Al on Si's site with added H near the interface of nitrided SiO2 on the polar faces of 4H-SiC (0.5 Å into the 4H-SiC from interface 1, the Si face, (0001), of 4H-SiC against nitrided SiO2) was studied in HSE06 (remark: one site in one model; its depth differs with its charge; not checked against measurements), where its hydrogen binding energy (positive when bound, relative to the free atom) for a charge-conserving reaction at q = 0 equals 4.46 eV, its energy gained on binding a free H atom with the Fermi level at the top of the 4H-SiC valence band equals 4.46 eV and its binding energy with respect to free atomic hydrogen for a mid-gap Fermi level in 4H-SiC (positive means favourable) equals 3.09 eV.
F on N's site with added H near the interface of Si3N4 on the polar faces of GaN (3.2 Å into the GaN from interface 1, the Ga face, (0001), of GaN against Si3N4) was studied in r²SCAN (remark: one site in one model; its depth differs with its charge; not checked against measurements), where its hydrogen binding energy (positive when bound, relative to the free atom) for a charge-conserving reaction at q = +2 equals 0.32 eV and its energy released on binding a free H atom when EF lies at the top of the GaN valence band equals 2.05 eV.
Within HSE06, an O vacancy with added H near the interface of amorphous HfO2 on amorphous SiO2 (2.0 Å into the amorphous HfO2 from interface 1) (remark: one site in one model; not checked against measurements) is found to have a hydrogen binding energy (positive when bound, relative to the free atom) for a charge-conserving reaction at q = 0 of 2.34 eV.
Within HISS, C on N's site with added H near the interface of Al2O3 on GaN(0001) (1.5 Å into the GaN from interface 1, the Ga face, (0001), of GaN against Al2O3) (remark: one site in one model; includes a wider rearrangement of the stack; its depth differs with its charge; not checked against measurements) is found to have a hydrogen binding energy (positive when bound, relative to the free atom) for a charge-conserving reaction at q = +4 of 3.40 eV, a hydrogen binding energy (positive when bound, relative to the free atom) for a charge-conserving reaction at q = +3 of 2.70 eV and a hydrogen binding energy (positive when bound, relative to the free atom) for a charge-conserving reaction at q = +2 of 2.66 eV.